DFT results

Ru3Zn (I4/mmm)
functional: HSE
lowest q = 0 optical phonon frequency ν_opt (minus sign if imaginary): 113.6 cm⁻¹